Computed values

an isolated neutral P–Co atom pair (lowest electronic state found, head-on collision, by centre-of-mass energy) was studied in scalar-relativistic ωB97M-V (remark: not checked against measurements), where its distance of closest approach at 1 eV equals 1.596 Å, its distance of closest approach at 3 eV equals 1.505 Å, its distance of closest approach at 10 eV equals 1.329 Å, its distance of closest approach at 30 eV equals 1.119 Å, its distance of closest approach at 100 eV equals 0.878 Å and its distance of closest approach at 300 eV equals 0.681 Å.